Task: estimate the r2SCAN on r2SCAN+rVV10 geometries result for a surface Ru atom (bonded to 9 Ru, and to C and W of the adsorbate; level with the adsorbate-free surface's top heavy atom; one of 2 alike) beside the adsorbed product of the step W(CO)5* → W(CO)4* + CO* (earlier: W(CO)6 dissociates at its bond to CO) on bare Ru(0001) surface (adsorbed at an areal density of 0.99/nm²) (remark: the product may have lower forms).
Answer: ground-state partial charge on Ru from Bader analysis -0.04 e and atoms-in-molecules (AIM) charge on Ru with the core vacancy present and its charge counted -0.33 e

Q: What does ωB97M-V//ωB97X-D3(BJ) give for gaseous Hf(NH2)(NMe2)2 (name: amidobis(dimethylamido)hafnium) (remark: not checked against measurements)?
A: The vertical ionization energy is 5.56 eV, the adiabatic ionization potential is 5.41 eV, the adiabatic electron affinity (EA_a) is 0.17 eV and the vertical photodetachment energy of the anion is 0.34 eV.

Q: What does B2GP-PLYP-D3(BJ)//ωB97X-D3(BJ) give for gaseous YCl3(OMe2) (name: trichloro(dimethyl ether)yttrium) (remark: not checked against measurements)?
A: The vertical ionization energy is 10.69 eV, the adiabatic ionization potential is 9.80 eV, the adiabatic electron affinity (EA_a) is 0.41 eV and the vertical photodetachment energy of the anion is 1.21 eV.

Q: What does DD-PBE0 on HSE06 geometries give for the C_O–N_O pair in baddeleyite-type hafnium(IV) oxide (q = +2, S = 1/2, 3-fold and 3-fold coordinated O sites with mean Hf–O distances of 2.08 and 2.08 Å, approximate C1 symmetry)?
A: The net unpaired spin on all carbon atoms combined is 0.41 electrons, the net unpaired spin on all hafnium atoms combined is 0.23 electrons, the net unpaired spin on all nitrogen atoms combined is 0.22 electrons and the net unpaired spin on all oxygen atoms combined is 0.14 electrons.

Task: estimate the DD-r2SCAN result for a Rh_Zr center in monoclinic zirconium(IV) oxide (spin-polarized, total moment 1 μB at charge state -4 and 0 μB at charge state -5, not the lowest-energy structure but a metastable one at charge state -5) (remark: one charge is never the lowest (negative U); it has rearranged away from the named sites; a lower electronic state was found; one vibration describes it poorly; the host also self-traps holes; such barriers missed their lab check, and real ones can be far lower).
Answer: Marcus barrier for hole capture in charge state -5 2.44 eV

Task: estimate the CCSD(T)//PBE0-D3(BJ) result for the gas-phase reaction Nb(NtBu)(NMe2)3 → Nb(NtBu)H(NMe2)2 + MeN=CH2 (remark: not checked against measurements).
Answer: ΔH_298K for the reaction 177.6 kJ/mol

Task: estimate the PBEsol (partly with r2SCAN force constants) + T-matrix and Boltzmann transport result for B on Al's site in zinc-blende AlAs (F-43m) (neutral) (remark: the same calculation in r2SCAN missed its lab check).
Answer: lattice thermal conductivity (LTC) with 1 × 10^17 defects/cm^3 at T = 300 K 70.5 W/m-K, lattice thermal conductivity (LTC) with 1 × 10^18 defects/cm^3 at T = 300 K 69.9 W/m-K, lattice thermal conductivity at 300 K for a defect concentration of 1 × 10¹⁹ cm⁻³ 65.0 W/m-K, lattice thermal conductivity κ_L (300 K, 1e20 defects/cm³) 44.8 W/m-K and κ_L at 300 K with 1 × 10²¹ defects/cm³ 20.3 W/m-K

Q: What does r2SCAN+rVV10//rev-vdW-DF2 give for the CH3C(O)CHC(CH2)O* → CH3C(CH)O* + CH2CO* reaction on silicon-terminated MnP-type RhSi(011) (axes b < a < c) (remark: not checked against measurements)?
A: The reaction energy for separately adsorbed reactants and products is 0.34 eV.